Computed values

Within HSE06 on r²SCAN geometries, an ordered alloy with manganese at a site fraction x = 1/8 on the indium sublattice of InP (indium monophosphide) [F-43m, #216] (F-43m In₇MnP₈ cell, zero net charge, [111] tensile loading, transverse and shear stresses relaxed) (remark: on a coarse k-mesh that may miss the band edges) is found to have a bandgap between the highest occupied and lowest unoccupied states at the maximum of the r2SCAN stress–strain curve (zero if the guest species contributes free carriers) of 0.00 eV. Within r2SCAN meta-GGA, cleavage on the (101) plane of ZrO2 [P42/nmc] (tetragonal structure, cut between atomic planes 1.17 Å apart, with O outermost on both sides) (remark: on a k-mesh that may miss the band edges) is found to have a calculated energy gap Eg with the separation across the cleavage plane rigidly increased by 1.05 Å of 4.08 eV, a calculated energy gap Eg with the separation across the cleavage plane rigidly increased by 1.4 Å of 4.01 eV, a calculated energy gap Eg with the separation across the cleavage plane rigidly increased by 1.9 Å of 3.96 eV, a calculated energy gap Eg with the separation across the cleavage plane rigidly increased by 2.6 Å of 3.90 eV and a calculated energy gap Eg with the separation across the cleavage plane rigidly increased by 3.6 Å of 3.86 eV. Within HSE06 on r²SCAN geometries, HfO₂ (hafnium(IV) oxide) [Pca2₁, #29] (polar orthorhombic cell, lattice parameters b < c < a, [001] uniaxial tension, remaining stresses fully relaxed) (remark: on a coarse k-mesh that may miss the band edges) is found to have an energy gap Eg at the strain of maximum r2SCAN stress of 5.64 eV.